PBE0-D3(BJ)/SMD//B3LYP-D4 gives the aqueous cleavage of the Ge-Se bond of GeH2(OH)-SeGeH3 (a cluster model of GeSe) by acid hydrolysis with H3O⁺ (3 further explicit waters, etchant at 1 mol/L, associative path) (remark: this method missed its lab check; probably too high, as the hydronium must stay beside the bond) a Gibbs free energy barrier at 25 °C (largest rise from the reactants or any preceding minimum) of 101.2 kJ mol⁻¹ and a log10 k (Eyring, per bond, k in s⁻¹, 25 °C, 1 M etchant) of -4.9.